Computed values

We ran DFT-HSE06 on LiInSSe (space group I212121) (-3% uniaxial strain along [100]) and found that its theoretical E<sub>gap</sub> is 2.83 eV.
When rhombohedral Bi1 Ca2 Cl1 (space group R-3m) is calculated with HISS+SOC, the theoretical E<sub>gap</sub> is 0.60 eV.
When monoclinic O4 Ti1 Zn2 (space group C2/m) is calculated with DFT-HSE06, the theoretical E<sub>gap</sub> is 3.95 eV. In the lab, O4 Ti1 Zn2 (cubic inverse spinel, Fd-3m) shows an optical gap of 3.44 eV (direct Tauc plot, phase assigned within multiphase powder, diffuse reflectance Tauc plot).
We ran AM05 on CaRh2Zn2B (space group P4/mmm) and found that its theoretical E<sub>gap</sub> is 0.00 eV.
We ran evGW0@r²SCAN on monoclinic Ag2 Au1 F6 Na3 (space group C2/m) and found that its theoretical E<sub>gap</sub> is 4.58 eV.
We ran DFT-HSE06 on ScInN2 (space group I41/amd) and found that its theoretical E<sub>gap</sub> is 2.45 eV.
We ran DFT-HSE06 on cubic Sn1 Ta1 Ti2 (space group Fm-3m) and found that its theoretical E<sub>gap</sub> is 0.00 eV.
When TlVF6 (space group R-3m) (on the lattice of TlTaF6) is calculated with DD-RSH-CAM, the theoretical E<sub>gap</sub> is 6.23 eV.
We ran mBEEF on monoclinic Al2 N4 Sc1 Y1 (space group P2/m) and found that its theoretical E<sub>gap</sub> is 1.17 eV.
When trigonal S4 Se2 Sn2 Zr1 (space group P3m1) (pressure: 3 GPa) is calculated with HSE06+D3(BJ), the theoretical E<sub>gap</sub> is 0.92 eV.
We ran DFT-r2SCAN on wurtzite GaAs (space group P6<sub>3</sub>mc) ((11-20)-plane biaxial strain: -0.5%) and found that its theoretical E<sub>gap</sub> is 0.99 eV. Experimentally, unstrained GaAs (cubic, F-43m) has a band gap of 1.42 eV (direct).
When trigonal C5 Mo2 W2 Zr1 (space group P3m1) (lattice fixed to that of TaW<sub>2</sub>Mo<sub>2</sub>C<sub>5</sub>) is calculated with SCAN, the theoretical E<sub>gap</sub> is 0.00 eV.
We ran ωB97X on CuAlCOCl4 (space group P-1) (-0.5% uniaxial strain along [100]) (remark: doubtful: the cell may not be fully relaxed) and found that its theoretical E<sub>gap</sub> is 10.82 eV.
When monoclinic Cd4 S1 Se1 Te3 Zn1 (space group Cm) is calculated with DFT-HSE06, the theoretical E<sub>gap</sub> is 1.27 eV.
We ran OFR2 on InGa3As4 (space group P-4m2) and found that its theoretical E<sub>gap</sub> is 0.39 eV. Measurements on In0.25Ga0.75As (alloy, F-43m) find a band gap of 1.18 eV (film, strained on GaAs, optical measurement).
We ran DFT-r2SCAN on tetragonal Ga1 Ti2 Zn1 (space group I4/mmm) and found that its theoretical E<sub>gap</sub> is 0.00 eV.
We ran DFT-HSE06 on tetragonal Mg1 Pb1 Sb4 Si2 (space group I-4) (lattice fixed to that of MgCdSi<sub>2</sub>Sb<sub>4</sub>) and found that its theoretical E<sub>gap</sub> is 0.00 eV.
We ran r²SCANh on rhombohedral Se2 Te1 (space group R-3m) (under uniaxial strain of +1.5% in the [1-100] direction) (remark: doubtful) and found that its theoretical E<sub>gap</sub> is 0.43 eV.
We ran DFT-HSE06 on MgCN2 (space group P63/mmc) and found that its theoretical E<sub>gap</sub> is 5.01 eV.
When rocksalt TaC (space group Fm-3m) ((110)-plane biaxial strain: +0.8%) is calculated with optB86b-vdW, the theoretical E<sub>gap</sub> is 0.00 eV.
When trigonal C2 Si2 Ta1 V3 (space group P3m1) (lattice fixed to that of TaV<sub>3</sub>Ga<sub>2</sub>C<sub>2</sub>) is calculated with r²SCAN+SOC, the theoretical E<sub>gap</sub> is 0.00 eV.
When trigonal K3 Mo2 Na1 O8 (space group P-3m1) is calculated with DFT-HSE06, the theoretical E<sub>gap</sub> is 6.06 eV.
We ran WC on monoclinic Ca1 Li1 S3 Sc1 (space group C2/m) and found that its theoretical E<sub>gap</sub> is 1.17 eV.
We ran DFT-HSE06 on orthorhombic Ca1 La1 Ni1 Rh1 (space group Amm2) and found that its theoretical E<sub>gap</sub> is 0.00 eV.
When cubic Cs1 Li1 O4 Te1 (space group F-43m) is calculated with DFT-HSE06, the theoretical E<sub>gap</sub> is 4.85 eV.
When monoclinic Al4 Hf1 N4 Zr1 (space group P2/m) is calculated with rev-vdW-DF2, the theoretical E<sub>gap</sub> is 0.00 eV.
When trigonal Al1 N3 Sc1 Y1 (space group P-3m1) is calculated with DFT (LDA) (remark: doubtful: the gap is so narrow that the bands may be crossed or inverted), the theoretical E<sub>gap</sub> is 0.10 eV.
When tetragonal Ga1 Pt2 Sb1 Zr2 (space group I-42d) (under uniaxial strain of +0.8% in the [110] direction) is calculated with DFT-HSE06, the theoretical E<sub>gap</sub> is 1.37 eV.
We ran revPBE0 on rhombohedral Na1 Sc1 Se1 Te1 (space group R3m) and found that its theoretical E<sub>gap</sub> is 2.33 eV.
We ran DFT (LDA) on monoclinic K2 S4 Sb1 Sc1 (space group P2/m) and found that its theoretical E<sub>gap</sub> is 1.43 eV.
When SrPbWMoO8 (space group I-4) is calculated with DFT-HSE06, the theoretical E<sub>gap</sub> is 4.46 eV.
When Ba2Sr3Pt (space group C2/m) is calculated with SOGGA, the theoretical E<sub>gap</sub> is 0.00 eV.